{"compound": "monoclinic SbSeCl", "space_group": "C2/m", "method": "r2SCAN+D3(BJ)", "volume [Å^3/atom]": 27.5}
{"compound": "hexagonal Pt3Ti3Ge2Si", "space_group": "P-62m", "method": "PBEsol", "volume [Å^3/atom]": 15.1}